Simulation summary

| compound | symmetry | theory | remark | energy relative to the composition-weighted average of Ba2HfZrO6 and Sr2HfZrO6 in their P4/mmm forms [meV atom⁻¹] |
|---|---|---|---|---|
| BaSrHfZrO6 | Pmmm | LDA | doubtful: it includes the strain energy of another functional's geometry | 1.112 |